Calculated properties

tetragonal spinel ZnMn2O4 by PBEsol (remark: not the ground state) → total magnetic moment per atom 1.1 Bohr magnetons per atom
TiV2NbO8 (space group Pm, #6), biaxially strained by +2% in the (010) plane by PBEsol → total magnetic moment per atom 0.2 Bohr magnetons per atom
HfTi2NbO8 (space group Imm2, #44) by r²SCAN+rVV10 → total magnetic moment per atom 0.1 Bohr magnetons per atom
MnS (space group Cmc21, #36) by revPBE → total magnetic moment per atom 0.0 Bohr magnetons per atom
Li2MgCr3O8 (space group R-3m, #166) by r2SCAN → total magnetic moment per atom 0.4 Bohr magnetons per atom
Ru5Co (space group P-3m1, #164) by PBE → total magnetic moment per atom 0.2 Bohr magnetons per atom
Rb2Fe3SnF12 (space group R-3m, #166) by r2SCAN → total magnetic moment per atom 0.2 Bohr magnetons per atom
IrCo7 (space group P-6m2, #187), biaxially strained by +1.5% in the (0001) plane by PBEsol → total magnetic moment per atom 1.5 Bohr magnetons per atom
TiVCl6 (space group P-31m, #162), +1.6% [0001] uniaxial strain by vdW-DF-cx → total magnetic moment per atom 0.3 Bohr magnetons per atom
monoclinic CuMnO2 by PBE+U (remark: not the ground state) → total magnetic moment per atom 1.0 Bohr magnetons per atom
MnFePtNi9 (space group P4mm, #99), under +1.2% shear between [110] and [001] by PBE → total magnetic moment per atom 1.0 Bohr magnetons per atom
NaNdS2 (space group R-3m, #166), +1% biaxial (0001) strain at constant perpendicular cell length by r²SCAN0+D4 → total magnetic moment per atom 0.8 Bohr magnetons per atom
MnHgF4 (space group I4/mcm, #140) by r2SCAN → total magnetic moment per atom 0.0 Bohr magnetons per atom
Eu2AgCuAs2 (space group P-6m2, #187), lattice parameters set to Eu2AgCuP2 values by SCAN → total magnetic moment per atom 2.3 Bohr magnetons per atom
NiAu (space group R-3m, #166) by PBE → total magnetic moment per atom 0.2 Bohr magnetons per atom
IrCuF8 (space group Imm2), -2.25% uniaxial strain along [100] by PBEsol → total magnetic moment per atom 0.2 Bohr magnetons per atom
Ni6GaAl (space group P4/mmm), at 4.5 GPa by AM05 → total magnetic moment per atom 0.1 Bohr magnetons per atom
Mo2V2S5Se3 (space group P3m1) by PBE+D3(BJ) → total magnetic moment per atom 0.1 Bohr magnetons per atom
NiAs (space group P63/mmc, #194), lattice parameters set to MnAs values by SCAN → total magnetic moment per atom 0.0 Bohr magnetons per atom
HfVSe4 (space group Pc) by LDA → total magnetic moment per atom 0.2 Bohr magnetons per atom
W2Rh3Co3 (space group Amm2) by PBEsol → total magnetic moment per atom 0.2 Bohr magnetons per atom
Ag5HgVO6 (space group P-31c) by r2SCAN → total magnetic moment per atom 0.0 Bohr magnetons per atom
Li5Mn2Ni5O12 (space group C2, #5) by PBE+U → total magnetic moment per atom 0.6 Bohr magnetons per atom
NaSnNiF6 (space group P321, #150) by r2SCAN → total magnetic moment per atom 0.1 Bohr magnetons per atom